1. amorphous Co₅₃Hf₁₈Ni₁₇Fe₁₂: DFT (r2SCAN) (remark: a learned potential made the glass) specific heat capacity in the harmonic approximation at 500 K 0.303 kJ/(kg K), specific heat capacity in the harmonic approximation at 600 K 0.305 kJ/(kg K)
2. amorphous Y₄₀O₆₀, Y-site Pd: hybrid DFT (HSE06) (remark: this method missed its lab check; a learned potential made the glass) spread (1σ) across sites of the vertical defect level above E_v for charge +1 to 0 0.52 eV, spread (1σ) across sites of the vertical defect level above E_v for charge 0 to -1 0.83 eV, spread (1σ) across sites of the vertical defect level above E_v for charge -1 to 0 0.36 eV, spread (1σ) across sites of the vertical defect level above E_v for charge -1 to -2 0.17 eV, spread (1σ) across sites of the vertical defect level above E_v for charge -2 to -1 0.31 eV, spread (1σ) across sites of the vertical defect level above E_v for charge -3 to -2 0.20 eV
3. amorphous Ni₅₀Pd₅₀: DFT (r2SCAN) (remark: a learned potential made the glass; some cells are partly ordered; not converged) thermopower at room temperature 3.4 μV K⁻¹
4. amorphous Sb₂₂Te₅₉Se₁₉: r2SCAN+rVV10 (remark: a learned potential made the glass) specific heat capacity in the harmonic approximation at 100 K 0.178 kJ/(kg K), specific heat capacity in the harmonic approximation at 150 K 0.195 kJ/(kg K), specific heat capacity in the harmonic approximation at 200 K 0.203 kJ/(kg K), specific heat capacity in the harmonic approximation at 250 K 0.206 kJ/(kg K), specific heat capacity in the harmonic approximation at room temperature 0.208 kJ/(kg K), specific heat capacity in the harmonic approximation at 400 K 0.210 kJ/(kg K)